First-principles data

tetragonal ZrIn (space group P4/mmm, #123)
functional: the RPA on formation and cohesion (on PBEsol's orbitals)
cohesive energy by the RPA: 4.59 eV per atom

NaSnP (space group P63mc)
functional: the RPA on formation and cohesion (on PBEsol's orbitals)
cohesive energy by the RPA: 2.89 eV per atom

orthorhombic Ba₃In₂Sn₂ (space group Immm, #71)
functional: the RPA on formation and cohesion (on PBEsol's orbitals)
cohesive energy by the RPA: 2.98 eV per atom

monoclinic BT2 (space group C2, #5)
functional: the RPA on formation and cohesion (on PBEsol's orbitals)
cohesive energy by the RPA: 6.09 eV per atom

hexagonal LiBaAs (space group P6₃/mmc, #194)
functional: the RPA on formation and cohesion (on PBEsol's orbitals)
cohesive energy by the RPA: 3.17 eV per atom

tetragonal CaZn₂Si₂ (space group I4/mmm, #139)
functional: the RPA on formation and cohesion (on PBEsol's orbitals)
cohesive energy by the RPA: 2.72 eV per atom
formation energy by the RPA: -0.25 eV per atom

monoclinic LiScZrO₄ (space group P2/c, #13)
functional: the RPA on formation and cohesion (on PBEsol's orbitals)
cohesive energy by the RPA: 6.33 eV per atom

cubic Rb₂LiInF₆ (space group Fm3̄m, #225)
functional: the RPA on formation and cohesion (on PBEsol's orbitals)
cohesive energy by the RPA: 3.81 eV per atom

zinc-blende GaSb (space group F-43m)
functional: the RPA on formation and cohesion (on PBEsol's orbitals)
cohesive energy by the RPA: 2.90 eV per atom
formation energy by the RPA: -0.22 eV per atom
experiment: cohesive energy = 139 kcal/mol (four-coordinate structure), formation enthalpy = -42 kJ/mol, or -0.218 eV/atom (cubic)

orthorhombic SrPd (space group Cmcm, #63)
functional: the RPA on formation and cohesion (on PBEsol's orbitals)
cohesive energy by the RPA: 3.11 eV per atom
formation energy by the RPA: -0.59 eV per atom

Sr2ZnAs2 (space group Ibam)
functional: the RPA on formation and cohesion (on PBEsol's orbitals)
cohesive energy by the RPA: 3.02 eV per atom

cubic CaSn₃ (space group Pm3̄m, #221)
functional: the RPA on formation and cohesion (on PBEsol's orbitals)
cohesive energy by the RPA: 3.07 eV per atom

orthorhombic V₂Mo (space group Fmmm, #69)
functional: the RPA on formation and cohesion (on PBE's orbitals)
cohesive energy by the RPA: 5.58 eV per atom
formation energy by the RPA: -0.04 eV per atom

AuCu3-type YTl₃ (space group Pm3̄m, #221)
functional: the RPA on formation and cohesion (on PBEsol's orbitals)
cohesive energy by the RPA: 2.90 eV per atom
formation energy by the RPA: -0.29 eV per atom

tetragonal KAgSe (space group P4/nmm, #129)
functional: the RPA on formation and cohesion (on PBEsol's orbitals)
cohesive energy by the RPA: 2.72 eV per atom
formation energy by the RPA: -0.78 eV per atom

hexagonal Pd₂SnSb (space group P6̄m2, #187)
functional: the RPA on formation and cohesion (on PBEsol's orbitals)
cohesive energy by the RPA: 3.73 eV per atom

Li2AgSn (space group Fm-3m)
functional: the RPA on formation and cohesion (on r2SCAN's orbitals)
cohesive energy by the RPA: 2.51 eV per atom

cubic ZrPd₃ (space group Pm3̄m, #221)
functional: the RPA on formation and cohesion (on PBEsol's orbitals)
cohesive energy by the RPA: 5.00 eV per atom

Ti4N5 (space group C2/m)
functional: the RPA on formation and cohesion (on PBEsol's orbitals)
cohesive energy by the RPA: 6.12 eV per atom

tetragonal NbBe₁₂ (space group I4/mmm, #139)
functional: the RPA on formation and cohesion (on PBE's orbitals)
cohesive energy by the RPA: 3.61 eV per atom
formation energy by the RPA: -0.15 eV per atom
experiment: formation enthalpy = -29.8 kcal/mol (298 K)

hexagonal Ti₂SnB (space group P6₃/mmc, #194)
functional: the RPA on formation and cohesion (on PBEsol's orbitals)
cohesive energy by the RPA: 4.87 eV per atom

Rh3H8 (space group I4/mmm)
functional: the RPA on formation and cohesion (on PBE's orbitals)
cohesive energy by the RPA: 3.08 eV per atom
formation energy by the RPA: 0.11 eV per atom

orthorhombic Li₇Ca₂CuN₄ (space group Imm2, #44)
functional: the RPA on formation and cohesion (on PBEsol's orbitals)
cohesive energy by the RPA: 3.07 eV per atom
formation energy by the RPA: -0.51 eV per atom

Sr2CdAs2 (space group Cmc21)
functional: the RPA on formation and cohesion (on PBEsol's orbitals)
cohesive energy by the RPA: 2.98 eV per atom